First-principles data

1. Na3Co3Ge4O14 (space group Cm): r²SCAN net magnetization 0.00 Bohr magnetons per atom
2. Cs2(NO3)(N3) (space group P2_1): r2SCAN+rVV10 net magnetization 0.00 Bohr magnetons per atom
3. LuHfCN (space group R3m): r²SCAN net magnetization 0.00 Bohr magnetons per atom
4. germanium ditelluride (space group I-42d): r2SCAN+rVV10 net magnetization 0.00 Bohr magnetons per atom
5. Hf4C3N (space group Pm-3m): r²SCAN net magnetization 0.00 Bohr magnetons per atom
6. Ni7O10 (space group P2/m): r2SCAN+U net magnetization 0.00 Bohr magnetons per atom
7. vanadium(III) oxyhydroxide (space group R3m): r2SCAN+rVV10 net magnetization 0.00 Bohr magnetons per atom
8. AlRe3O12 (space group R3): r2SCANh net magnetization 0.00 Bohr magnetons per atom
9. TiFe4CoAl2 (space group R3m): r²SCAN net magnetization 1.15 Bohr magnetons per atom
10. Sr5Ca4MgTe10 (space group P2/m): r²SCAN net magnetization 0.00 Bohr magnetons per atom
11. Zr2TlC (space group R-3m): r²SCAN net magnetization 0.00 Bohr magnetons per atom
12. Pb4S7 (space group C2): optB86b-vdW net magnetization 0.00 Bohr magnetons per atom
13. Be2SiSe4 (space group I-42m): r²SCAN net magnetization 0.00 Bohr magnetons per atom
14. Cs2CdSiO4 (space group Pca21): r2SCAN+rVV10 net magnetization 0.00 Bohr magnetons per atom
15. Cs2SnBr2Cl4 (space group I4/mmm): r²SCAN net magnetization 0.00 Bohr magnetons per atom
16. La2ZnSiO6 (space group P-1): GGA-PBEsol net magnetization 0.00 Bohr magnetons per atom